HfZr2Ir3Sb3 in No. 44; DFT-r2SCAN; mean atomic volume 21.0 Å3/atom
U3Ni3Sb4 in No. 220; DFT-PBE; net magnetization 0.60 Bohr magnetons per atom
CuNbI6 in P2/m; r2SCAN+rVV10; net magnetization 0.00 Bohr magnetons per atom
Os2Be in No. 139; DFT-PBE; mean atomic volume 12.1 Å3/atom
FeRhO4 in Cmmm; DFT-r2SCAN; net magnetization 0.00 Bohr magnetons per atom
Ti3Pt4Sb4 in R3m; DFT-r2SCAN; formation energy per atom -0.75 eV per atom
CdAuI3 in No. 70; DFT-PBE; formation energy per atom -0.38 eV per atom
TlAlF4 in No. 15; DFT-r2SCAN; density ρ 6.25 g/cm³; energy relative to competing phases -23 meV/atom; E_coh per atom 4.79 eV per atom [measured: TlAlF4 (tetragonal, P4/mmm): density = 6.09 g/cm³]
Cs8Co2S5Br3 in No. 8; r2SCAN+rVV10 (remark: the magnetic order is undecided); maximum local moment m_max 2.30 μB; volume magnetization μ0M 0.00 T; energetic preference for ferromagnetism over the lowest-lying alternative ordering -85 meV per magnetic atom
Rb3NiO3 in Amm2; DFT-r2SCAN; maximum local moment m_max 1.68 μB; volume magnetization μ0M 0.00 T; energetic preference for ferromagnetism over the lowest-lying alternative ordering -7 meV per magnetic atom
Ba3CaSi2O8 in No. 164; DFT-HSE06; calculated energy band gap 6.40 eV
RaPbF6 in No. 166; DFT-r2SCAN; net magnetization 0.00 Bohr magnetons per atom
NaCaC2N in No. 8; DFT-r2SCAN; mean atomic volume 13.6 Å3/atom
Nb3Au in No. 223; DFT-PBE; density ρ 11.00 g/cm³; energy relative to competing phases -2 meV/atom; E_coh per atom 6.11 eV per atom; density of states at the Fermi level 1.76 per eV per atom
Sr2CdP2 in Cmc21; DFT-HSE06; calculated energy band gap 1.61 eV
Ruddlesden-Popper Sr3Fe2O6; DFT-HSE06; formation energy per atom -2.42 eV per atom [measured: formation enthalpy = -684.6 kcal/mol (298 K)]
VMn2Sb3 in R-3c; DFT-r2SCAN; mean atomic volume 21.6 Å3/atom
NaMnVO4 in No. 63; r2SCAN+U; energy relative to competing phases -11 meV/atom
Rb3Mn2Pd2F12 in No. 25; r2SCAN+U; net magnetization 0.00 Bohr magnetons per atom
MnSnF6 in No. 148; DFT-PBE; calculated energy band gap 1.19 eV
FeOF in No. 31; r2SCAN+U; maximum altermagnetic spin splitting 0.61 eV; average altermagnetic spin splitting 0.067 eV; stabilization energy of the best altermagnetic state over the best non-altermagnetic state 18.1 meV per magnetic atom
FeClF2 in C2221; r2SCAN+U; calculated energy band gap 2.27 eV
CsNi3S4 in P6/mmm; DFT-PBE; mean atomic volume 24.5 Å3/atom
BaGeBr6 in No. 148; rev-vdW-DF2; formation energy per atom -1.09 eV per atom